Simulation summary

Crystal, Case, Theory, Remark, Result
bare Cu(111), "reaction HfCl4 → HfCl3* + Cl* at a full inhibitor layer of butyl(dimethylamino)dimethylsilane (bound by SiMe2(nBu)(NMe2) → SiC8H20N* + ½ H2; 1.3 per nm²), less one molecule per cell,, 1.48 nm² cell, gas at 10 Pa", transition-state theory on rev-vdW-DF2//r²SCAN+rVV10, not checked against measurements; with estimated vibrations, "Arrhenius activation energy of the reaction from the adsorbed state at 250 °C 0.15 eV; log10 k_fwd (k_fwd in s⁻¹, adsorbed reactant) at 250 °C 11.6; log10(k_rev/s⁻¹) at 250 °C 11.7; log10(r_fwd / s⁻¹) per site at 250 °C, reverse reaction neglected 4.1"
amorphous Si₃N₄ with 4.3×10¹⁴ cm⁻² NH₂ and 4.3×10¹⁴ cm⁻² NH, "reaction N-H* + Ru(acac)3 → N-Ru(acac)2* + Hacac (Ru(acac)3 = tris(acetylacetonato)ruthenium), supercell area 2.33 nm², p_gas = 10 Pa", transition-state theory on optB88-vdW//r²SCAN+rVV10, r2SCAN+rVV10 missed its lab check on sticking probabilities; its edge-sharing tetrahedra may be unusually reactive; one patch of a glass that a learned potential made; the slab has a lower form, "Arrhenius activation energy of the reaction from the adsorbed state at 250 °C 1.49 eV; log10 k_fwd (k_fwd in s⁻¹, adsorbed reactant) at 250 °C -1.7; log10(k_rev/s⁻¹) at 250 °C 7.9; log10 γ (γ = reaction probability per collision) at 250 °C -10.0"